A Ga atom (bonded to 4 O; 3.41 Å from the defect) at an O vacancy with one H 2.9 Å away (charge -1; as H on metal; the missing O was bonded to 3 Ga; the metals nearest to the vacant site are Ga at 1.5 Å, Ga at 1.6 Å, Ga at 2.1 Å, Ga at 3.1 Å and Ga at 3.5 Å) in Ga-Zn-O in the amorphous phase (Ga:Zn at. ratio 5:1) was studied in r2SCAN (remark: not checked against measurements; a learned potential made the glass; metals trap two of the electrons; without the cell's charged background, about 0.2 eV higher per unit of positive charge; with the core hole its sign may differ), where its initial-state chemical shift of the Ga 1s binding energy from its mean in the defect-free film equals -0.07 eV and its Ga 1s binding energy shift in the initial-state approximation, relative to the same atom without the defect equals -0.13 eV.

Within r2SCAN, a Ga atom (with a share of the trapped electrons; neighbours O at 1.86, 1.88 and 1.90 Å; nearest metal In at 2.50 Å; 2.56 Å from the defect) at interstitial H (charge -1; as a hydroxyl; nearest metals Ga at 2.3 Å, Ga at 2.4 Å, Ga at 2.6 Å, Ga at 3.0 Å and In at 3.3 Å) in In-Ga-O in the amorphous phase (In:Ga at. ratio 1:2) (remark: not checked against measurements; a learned potential made the glass; metals trap two of the electrons, and in HSE06 such forms are almost never as stable as charge +1; without the cell's charged background, about 0.2 eV higher per unit of positive charge; with the core hole its sign may differ) is found to have an initial-state chemical shift of the Ga 1s binding energy from its mean in the defect-free film of 0.26 eV and a Ga 1s binding energy shift in the initial-state approximation, relative to the same atom without the defect of 0.17 eV.

A Ga atom (bonded to 4 O; to 5 O without the defect; 3.91 Å from the defect) at an O vacancy (charge +2; the missing O was bonded to 3 In and 1 Ga; nearest metals Ga at 2.2 Å, In at 2.3 Å, In at 2.8 Å and Ga at 3.9 Å) in amorphous oxide with a metal composition of In:Ga:Zn = 10:1:1 was studied in r2SCAN (remark: not checked against measurements; a learned potential made the glass; includes a lasting rearrangement of the glass; without the cell's charged background, about 0.2 eV higher per unit of positive charge; with the core hole its sign may differ), where its initial-state chemical shift of the Ga 1s binding energy from its mean in the defect-free film equals -0.26 eV and its Ga 1s binding energy shift in the initial-state approximation, relative to the same atom without the defect equals 0.12 eV.

A Ga atom (bonded to 4 O; 2.71 Å from the defect) at interstitial H (charge +1; as a hydroxyl; nearest metals Zn at 2.3 Å, Zn at 2.4 Å, Ga at 2.5 Å, Zn at 2.6 Å and Ga at 2.7 Å) in amorphous oxide with a metal composition of In:Ga:Zn = 1:3:6 was studied in r2SCAN (remark: not checked against measurements; a learned potential made the glass; without the cell's charged background, about 0.2 eV higher per unit of positive charge; with the core hole its sign may differ), where its initial-state chemical shift of the Ga 1s binding energy from its mean in the defect-free film equals 0.20 eV and its Ga 1s binding energy shift in the initial-state approximation, relative to the same atom without the defect equals 0.09 eV.

A Ga atom (neighbours O at 1.86, 1.87 and 1.87 Å; H at 1.64 Å; nearest metal Ga at 3.01 Å; 1.64 Å from the defect) at interstitial H (charge -1; as H on metal; nearest metals Ga at 1.6 Å, In at 1.9 Å, Ga at 2.9 Å, In at 3.3 Å and Ga at 3.4 Å) in amorphous oxide with a metal composition of In:Ga:Zn = 2:3:1 was studied in r2SCAN (remark: not checked against measurements; a learned potential made the glass; usually not the lowest form at this charge; includes a lasting rearrangement of the glass; without the cell's charged background, about 0.2 eV higher per unit of positive charge; with the core hole its sign may differ), where its initial-state chemical shift of the Ga 1s binding energy from its mean in the defect-free film equals 0.29 eV and its Ga 1s binding energy shift in the initial-state approximation, relative to the same atom without the defect equals 0.45 eV.

A Ga atom (bonded to 4 O; 3.15 Å from the defect) at interstitial H (charge -1; as H on metal; nearest metals Ga at 1.6 Å, In at 1.9 Å, Zn at 2.7 Å, Zn at 3.0 Å and Ga at 3.2 Å) in amorphous oxide with a metal composition of In:Ga:Zn = 2:1:3 was studied in r2SCAN (remark: not checked against measurements; a learned potential made the glass; usually not the lowest form at this charge; without the cell's charged background, about 0.2 eV higher per unit of positive charge; with the core hole its sign may differ), where its initial-state chemical shift of the Ga 1s binding energy from its mean in the defect-free film equals -0.15 eV and its Ga 1s binding energy shift in the initial-state approximation, relative to the same atom without the defect equals -0.02 eV.

Within r2SCAN, a Ga atom (bonded to 4 O; to 5 O without the defect; 2.39 Å from the defect) at an O vacancy holding two H (charge +2; as one H on metal and a hydroxyl; the missing O was bonded to 3 Ga and 1 Zn; nearest metals Ga at 1.8 Å, Ga at 2.0 Å, Ga at 2.4 Å, Zn at 2.7 Å and Ga at 3.5 Å) in amorphous In-Ga-Zn oxide (In:Ga:Zn = 1:4:1) (remark: not checked against measurements; a learned potential made the glass; without the cell's charged background, about 0.2 eV higher per unit of positive charge; with the core hole its sign may differ) is found to have an initial-state chemical shift of the Ga 1s binding energy from its mean in the defect-free film of 0.40 eV and a Ga 1s binding energy shift in the initial-state approximation, relative to the same atom without the defect of 0.43 eV.

A Ga atom (bonded to 5 O; 3.37 Å from the defect) at interstitial H (charge -1; as H on metal; nearest metals Zn at 1.8 Å, In at 1.8 Å, Zn at 3.2 Å, Ga at 3.4 Å and Ga at 3.7 Å) in amorphous oxide with a metal composition of In:Ga:Zn = 4:1:1 was studied in r2SCAN (remark: not checked against measurements; a learned potential made the glass; usually not the lowest form at this charge; includes a lasting rearrangement of the glass; without the cell's charged background, about 0.2 eV higher per unit of positive charge; with the core hole its sign may differ), where its initial-state chemical shift of the Ga 1s binding energy from its mean in the defect-free film equals -0.16 eV and its Ga 1s binding energy shift in the initial-state approximation, relative to the same atom without the defect equals 0.12 eV.